We ran r²SCAN0 on VNbCu₂O₆ in R3 (uniaxial strain ε = -4.5% along [0001]) and found that its calculated minimum direct band gap is 2.367 eV.